Calculated properties

With r2SCAN+rVV10, we obtain for an M-phase (P21/c) Hf<sub>0.5</sub>Zr<sub>0.5</sub>O<sub>2</sub> (011) film with 8 layers of metal ions and vacuum on both sides (ordering: alternating Hf/Zr planes, added O (as peroxide): 3 per face per cell, cell area: 38 Å²) (remark: not checked against measurements) an ECoN in cation layer 7 (numbered from the side with the higher vacuum level) of 7.1 and an ECoN in cation layer 8 (numbered from the side with the higher vacuum level) of 7.4.